HgXe$_{7}$I$_{8}$F$_{56}$(010) surface [C2/m] | r2SCAN+rVV10 | surface energy σ 0.16 J m⁻²
PrFe$_{2}$GeC(112) surface [Cmcm] | DFT-r2SCAN | surface energy σ 1.36 J m⁻²
Hg2CdS3 [Cc], (101) surface | r2SCAN+rVV10 | surface energy σ 0.44 J m⁻²
CaMg$_{11}$Al(13$\bar{1}$) surface [C2/m] | DFT-r2SCAN | surface energy σ 0.79 J m⁻²
NdMnSi(001) surface [P4/nmm] | DFT-r2SCAN | surface energy σ 0.81 J m⁻²
Zn$_{15}$PbGe$_{16}$As$_{8}$P$_{24}$(1$\bar{1}$0) surface [P1] | DFT-r2SCAN (remark: may be polar) | surface energy σ 0.76 J m⁻²
MnCoB(001) surface [Fmmm] | DFT-r2SCAN | surface energy σ 2.66 J m⁻²
MnZrO3 [R3c], (11-20) surface | r2SCAN+U | surface energy σ 1.47 J m⁻²
Sc3Rh4Ga [R-3m], (11-20) surface | DFT-r2SCAN | surface energy σ 1.76 J m⁻²
half-Heusler MgCuBi(110) surface | DFT-PBEsol | surface energy σ 0.73 J m⁻²
CaMn(C$_{3}$H$_{2}$O$_{4}$)$_{2}$·4H$_{2}$O(10$\bar{1}$) surface [C2/c] | r2SCAN+U+rVV10 | surface energy σ 0.20 J m⁻²
Zr$_{2}$PtAl$_{3}$(20$\bar{2}$5) surface [R$\bar{3}$m] | DFT-r2SCAN | surface energy σ 2.05 J m⁻²
TaGeAs(001) surface [P4/nmm] | r2SCAN+rVV10 | surface energy σ 1.27 J m⁻²
TiFe$_{5}$(331) surface [Cmmm] | DFT-r2SCAN | surface energy σ 2.52 J m⁻²
PdGa3(NO2)4(NO3)16 [C2], (10-1) surface | r2SCAN+rVV10 (remark: perhaps lowered by a distortion) | surface energy σ 0.22 J m⁻²
CoNi7Si8 [P-1], (-111) surface, no spin | DFT-PBEsol | surface energy σ 2.05 J m⁻²